DFT results

## Ag<sub>3</sub>ZrNbS<sub>5</sub> (space group No. 8)
r2SCAN+rVV10 results
remark: the magnetic order is undecided
maximum atomic magnetic moment μ<sub>max</sub>: 0.12 μ_B
magnetization: 0.00 T
magnitude of the spin polarization at the Fermi level: 0.00 %
ferromagnetic stabilization energy relative to the lowest competing magnetic order: -3 meV per magnetic atom

## BaCuRuO5 (space group P42/mmc)
r2SCAN results
maximum atomic magnetic moment μ<sub>max</sub>: 1.37 μ_B
magnetization: 0.00 T
ferromagnetic stabilization energy relative to the lowest competing magnetic order: -123 meV per magnetic atom

## V<sub>3</sub>Mn<sub>6</sub>C (space group No. 139)
r2SCAN results
maximum atomic magnetic moment μ<sub>max</sub>: 3.26 μ_B
magnetization: 0.00 T
magnitude of the spin polarization at the Fermi level: 0.00 %

## MgNi<sub>4</sub>MnO<sub>7</sub> (space group No. 12)
HSE06 results
remark: the magnetic order is undecided
maximum atomic magnetic moment μ<sub>max</sub>: 2.69 μ_B
magnetization: 0.28 T
ferromagnetic stabilization energy relative to the lowest competing magnetic order: -69.1 meV per magnetic atom

## Mn22CuB6 (space group Fm-3m, no. 225)
r2SCAN results
maximum atomic magnetic moment μ<sub>max</sub>: 3.52 μ_B
magnetization: 0.15 T
magnitude of the spin polarization at the Fermi level: 19 %
ferromagnetic stabilization energy relative to the lowest competing magnetic order: -247.1 meV per magnetic atom

## Ti<sub>5</sub>W<sub>3</sub>In<sub>2</sub> (space group No. 123)
r2SCAN results
maximum atomic magnetic moment μ<sub>max</sub>: 1.09 μ_B
magnetization: 0.00 T
magnitude of the spin polarization at the Fermi level: 0.00 %
ferromagnetic stabilization energy relative to the lowest competing magnetic order: -100 meV per magnetic atom

## W<sub>6</sub>Mn<sub>23</sub> (space group No. 1)
r2SCAN results
remark: the magnetic order is undecided
maximum atomic magnetic moment μ<sub>max</sub>: 3.73 μ_B
magnetization: 0.24 T
magnitude of the spin polarization at the Fermi level: 2 %

## CoPd5Si3 (space group Amm2)
PBEsol results
remark: the magnetic order is undecided
maximum atomic magnetic moment μ<sub>max</sub>: 0.83 μ_B
magnetization: 0.08 T
magnitude of the spin polarization at the Fermi level: 40 %
ferromagnetic stabilization energy relative to the lowest competing magnetic order: 4 meV per magnetic atom

## Cr<sub>2</sub>RuS<sub>5</sub> (space group No. 14)
r2SCAN+rVV10 results
maximum atomic magnetic moment μ<sub>max</sub>: 2.54 μ_B
magnetization: 0.00 T
ferromagnetic stabilization energy relative to the lowest competing magnetic order: -10 meV per magnetic atom

## NiV<sub>2</sub>O<sub>5</sub> (space group No. 2)
r2SCAN+U results
remark: the magnetic order is undecided
maximum atomic magnetic moment μ<sub>max</sub>: 1.67 μ_B
magnetization: 0.26 T
ferromagnetic stabilization energy relative to the lowest competing magnetic order: -2 meV per magnetic atom

## Fe<sub>2</sub>Co<sub>2</sub>B (space group No. 59)
r2SCAN results
remark: the magnetic order is undecided
maximum atomic magnetic moment μ<sub>max</sub>: 3.11 μ_B
magnetization: 1.72 T
magnitude of the spin polarization at the Fermi level: 9 %
ferromagnetic stabilization energy relative to the lowest competing magnetic order: -1 meV per magnetic atom
experiment: Fe2Co2B (amorphous): saturation magnetisation = 1.499 T

## ScTi<sub>3</sub>Mn<sub>8</sub> (space group No. 8)
r2SCAN results
maximum atomic magnetic moment μ<sub>max</sub>: 3.16 μ_B
magnetization: 0.00 T
magnitude of the spin polarization at the Fermi level: 0.00 %